F interstitial in amorphous Ga-Zn-O (Ga:Zn = 1:1), average over sites
functional: HSE06 + transition-state theory with r2SCAN prefactors
remark: a learned potential made the glass; not checked against measurements; a lower hop is often missed; one hop doesn't show how mobile it is
lg of the lowest-barrier F migration-hop rate in s⁻¹, charge -1, at 100 °C: -1.1
lg of the lowest-barrier F migration-hop rate in s⁻¹, charge -1, at 250 °C: 3.0
lg of the lowest-barrier F migration-hop rate in s⁻¹, charge -1, at 400 °C: 5.2

V_O in amorphous In-La-O (In:La = 5:1 at. ratio), average over sites
functional: DD-PBE0 + transition-state theory with r2SCAN prefactors
remark: a learned potential made the glass; not checked against measurements
common logarithm of the vacancy jump frequency in s⁻¹ over the lowest barrier, charge state +2, at 400 °C: 9.9

Cl interstitial in amorphous In-Ga-O (In:Ga = 1:2), average over sites
functional: HSE06 + transition-state theory with r2SCAN prefactors
remark: a learned potential made the glass; not checked against measurements; a lower hop is often missed; one hop doesn't show how mobile it is
lg of the lowest-barrier Cl migration-hop rate in s⁻¹, charge -1, at 100 °C: -6.7
lg of the lowest-barrier Cl migration-hop rate in s⁻¹, charge -1, at 250 °C: -1.1
lg of the lowest-barrier Cl migration-hop rate in s⁻¹, charge -1, at 400 °C: 2.1

interstitial Cl in amorphous In-Ga-Zn oxide (In:Ga:Zn = 10:1:1), mean over sites
functional: r2SCAN + transition-state theory
remark: a learned potential made the glass; not checked against measurements; a lower hop is often missed; one hop doesn't show how mobile it is
lg of the lowest-barrier Cl migration-hop rate in s⁻¹, charge -1, at 100 °C: -12.3
lg of the lowest-barrier Cl migration-hop rate in s⁻¹, charge -1, at 250 °C: -4.9
lg of the lowest-barrier Cl migration-hop rate in s⁻¹, charge -1, at 400 °C: -0.8

V_O+H complex in a-InSiO with In:Si = 5:1, average over sites
functional: r2SCAN + transition-state theory
remark: a learned potential made the glass; not checked against measurements; in r2SCAN it would probably ionise first at some sites
log10 of the hop rate (s⁻¹) for the lowest-barrier jump of metal-bound H to form a hydroxyl, charge state +1, 100 °C: -1.4
log10 of the hop rate (s⁻¹) for the lowest-barrier jump of metal-bound H to form a hydroxyl, charge state +1, 250 °C: 2.7
log10 of the hop rate (s⁻¹) for the lowest-barrier jump of metal-bound H to form a hydroxyl, charge state +1, 400 °C: 5.1

interstitial H2 in a-InGaZnO4 (cooling rate 3 K/ps), averaged over sites neighbouring voids
functional: r2SCAN + transition-state theory
remark: a learned potential made the glass; not checked against measurements
log10 of the lowest-energy-barrier H2 hop rate per second at 100 °C (charge 0): -0.1

interstitial chlorine in amorphous indium gallium zinc oxide (In:Ga:Zn = 5:1:3), average over sites
functional: HSE06 (relaxed in HSE06) + transition-state theory with r2SCAN prefactors
remark: a learned potential made the glass; not checked against measurements; a lower hop is often missed; one hop doesn't show how mobile it is
lg of the lowest-barrier Cl migration-hop rate in s⁻¹, charge -1, at 100 °C: -8.2
lg of the lowest-barrier Cl migration-hop rate in s⁻¹, charge -1, at 250 °C: -2.0
lg of the lowest-barrier Cl migration-hop rate in s⁻¹, charge -1, at 400 °C: 1.5

interstitial O in amorphous In-Zn oxide (In:Zn = 1:3), mean over sites
functional: HSE06 (relaxed in HSE06) + transition-state theory with r2SCAN prefactors
remark: a learned potential made the glass; not checked against measurements; it may sooner change its charge at most sites; a lower hop is often missed
log10 Γ for the lowest-barrier hop of the O–O bond onto a different pair of O, Γ in s⁻¹, q = 0, 100 °C: -6.0
log10 Γ for the lowest-barrier hop of the O–O bond onto a different pair of O, Γ in s⁻¹, q = 0, 250 °C: -0.5
log10 Γ for the lowest-barrier hop of the O–O bond onto a different pair of O, Γ in s⁻¹, q = 0, 400 °C: 2.6

an O vacancy holding one H in amorphous In-Si-Zn oxide (In:Si:Zn = 3:1:2), mean over sites
functional: HSE06 (relaxed in HSE06) + transition-state theory with r2SCAN prefactors
remark: a learned potential made the glass; not checked against measurements
log10 of the hop rate (s⁻¹) for the lowest-barrier jump of metal-bound H to form a hydroxyl, charge state +1, 100 °C: -0.1
log10 of the hop rate (s⁻¹) for the lowest-barrier jump of metal-bound H to form a hydroxyl, charge state +1, 250 °C: 3.7
log10 of the hop rate (s⁻¹) for the lowest-barrier jump of metal-bound H to form a hydroxyl, charge state +1, 400 °C: 5.9

V_O in amorphous Sn-Zn-O (Sn:Zn = 1:2 at. ratio), average over sites
functional: DD-PBE0 + transition-state theory with r2SCAN prefactors
remark: a learned potential made the glass; not checked against measurements
common logarithm of the vacancy jump frequency in s⁻¹ over the lowest barrier, charge state +2, at 100 °C: 5.9
common logarithm of the vacancy jump frequency in s⁻¹ over the lowest barrier, charge state +2, at 250 °C: 7.9
common logarithm of the vacancy jump frequency in s⁻¹ over the lowest barrier, charge state +2, at 400 °C: 9.0

F interstitial in amorphous In-Ga-O (In:Ga = 1:1), average over sites
functional: HISS + transition-state theory with r2SCAN prefactors
remark: a learned potential made the glass; not checked against measurements; a lower hop is often missed; one hop doesn't show how mobile it is
lg of the lowest-barrier F migration-hop rate in s⁻¹, charge -1, at 100 °C: -1.5
lg of the lowest-barrier F migration-hop rate in s⁻¹, charge -1, at 250 °C: 2.6
lg of the lowest-barrier F migration-hop rate in s⁻¹, charge -1, at 400 °C: 4.9

interstitial hydrogen in amorphous indium gallium zinc oxide (In:Ga:Zn = 4:1:1), average over sites
functional: HSE06 (relaxed in HSE06) + transition-state theory with r2SCAN prefactors
remark: a learned potential made the glass; not checked against measurements
order of magnitude (log10) of the per-second rate at which the proton moves to another O by its lowest-barrier hop at 100 °C, charge state +1: 6.0
order of magnitude (log10) of the per-second rate at which the proton moves to another O by its lowest-barrier hop at 250 °C, charge state +1: 8.0
order of magnitude (log10) of the per-second rate at which the proton moves to another O by its lowest-barrier hop at 400 °C, charge state +1: 9.1

Cl on O's site in amorphous In-Ga-Zn oxide (In:Ga:Zn = 2:1:1), mean over sites
functional: r2SCAN + transition-state theory
remark: a learned potential made the glass; not checked against measurements; a lower hop is often missed; one hop doesn't show how mobile it is
lg of the lowest-barrier Cl migration-hop rate in s⁻¹, charge +1, at 100 °C: -11.1
lg of the lowest-barrier Cl migration-hop rate in s⁻¹, charge +1, at 250 °C: -4.2
lg of the lowest-barrier Cl migration-hop rate in s⁻¹, charge +1, at 400 °C: -0.4

interstitial H in amorphous In-W oxide (In:W = 5:1), mean over sites
functional: r2SCAN + transition-state theory
remark: a learned potential made the glass; not checked against measurements; in r2SCAN it would probably ionise first at some sites
log10 of the hop rate (s⁻¹) for the lowest-barrier jump of metal-bound H to form a hydroxyl, charge state -1, 100 °C: 0.6
log10 of the hop rate (s⁻¹) for the lowest-barrier jump of metal-bound H to form a hydroxyl, charge state -1, 250 °C: 4.1
log10 of the hop rate (s⁻¹) for the lowest-barrier jump of metal-bound H to form a hydroxyl, charge state -1, 400 °C: 6.1

H interstitial in amorphous In-Al-O (In:Al = 2:1), average over sites
functional: HISS + transition-state theory with r2SCAN prefactors
remark: a learned potential made the glass; not checked against measurements; only 6 of 12 sites gave a value; in r2SCAN it would probably ionise first at most sites; a larger cell would probably lower r2SCAN's barrier at some sites
log10 of the hop rate (s⁻¹) for the lowest-barrier jump of metal-bound H to form a hydroxyl, charge state -1, 100 °C: -2.5
log10 of the hop rate (s⁻¹) for the lowest-barrier jump of metal-bound H to form a hydroxyl, charge state -1, 250 °C: 1.9
log10 of the hop rate (s⁻¹) for the lowest-barrier jump of metal-bound H to form a hydroxyl, charge state -1, 400 °C: 4.5

V_O-2H complex in a-InGaZnO with In:Ga:Zn = 3:1:2, average over sites
functional: HSE06 (relaxed in HSE06) + transition-state theory with r2SCAN prefactors
remark: a learned potential made the glass; not checked against measurements
log10 k_hop(100 °C) in s⁻¹, minimum-Ea H migration between metal cations, defect charge 0: 3.7
log10 k_hop(250 °C) in s⁻¹, minimum-Ea H migration between metal cations, defect charge 0: 6.1
log10 k_hop(400 °C) in s⁻¹, minimum-Ea H migration between metal cations, defect charge 0: 7.4

Cl occupying the oxygen site in amorphous 3:2:1 In-Ga-Zn oxide, average over sites
functional: r2SCAN + transition-state theory
remark: a learned potential made the glass; not checked against measurements; a lower hop is often missed; one hop doesn't show how mobile it is
lg of the lowest-barrier Cl migration-hop rate in s⁻¹, charge +1, at 100 °C: -9.8
lg of the lowest-barrier Cl migration-hop rate in s⁻¹, charge +1, at 250 °C: -3.2
lg of the lowest-barrier Cl migration-hop rate in s⁻¹, charge +1, at 400 °C: 0.5

interstitial hydrogen in amorphous indium magnesium zinc oxide (In:Mg:Zn = 3:1:2), average over sites
functional: DD-PBE0 + transition-state theory with r2SCAN prefactors
remark: a learned potential made the glass; not checked against measurements; in r2SCAN it would probably ionise first at some sites
log10 k_hop(100 °C) in s⁻¹, minimum-Ea H migration between metal cations, defect charge -1: 3.7
log10 k_hop(250 °C) in s⁻¹, minimum-Ea H migration between metal cations, defect charge -1: 6.5
log10 k_hop(400 °C) in s⁻¹, minimum-Ea H migration between metal cations, defect charge -1: 8.0

H interstitial in amorphous Sn-Zn-O (Sn:Zn = 1:1), average over sites
functional: HISS + transition-state theory with r2SCAN prefactors
remark: a learned potential made the glass; not checked against measurements
order of magnitude (log10) of the per-second rate at which the proton moves to another O by its lowest-barrier hop at 100 °C, charge state +1: 3.6
order of magnitude (log10) of the per-second rate at which the proton moves to another O by its lowest-barrier hop at 250 °C, charge state +1: 6.3
order of magnitude (log10) of the per-second rate at which the proton moves to another O by its lowest-barrier hop at 400 °C, charge state +1: 7.8

V_O in a-In-Hf-Zn-O (In:Hf:Zn = 3:1:2), average over sites
functional: DD-PBE0 + transition-state theory with r2SCAN prefactors
remark: a learned potential made the glass; not checked against measurements; leaves out hops that are too fast for the theory, which lowers the mean
common logarithm of the vacancy jump frequency in s⁻¹ over the lowest barrier, charge state +2, at 250 °C: 7.4
common logarithm of the vacancy jump frequency in s⁻¹ over the lowest barrier, charge state +2, at 400 °C: 8.6

interstitial hydrogen in amorphous indium gallium zinc oxide (In:Ga:Zn = 2:1:3), average over sites
functional: r2SCAN + transition-state theory
remark: a learned potential made the glass; not checked against measurements; leaves out hops that are too fast for the theory, which lowers the mean
order of magnitude (log10) of the per-second rate at which the proton moves to another O by its lowest-barrier hop at 250 °C, charge state +1: 8.4
order of magnitude (log10) of the per-second rate at which the proton moves to another O by its lowest-barrier hop at 400 °C, charge state +1: 9.4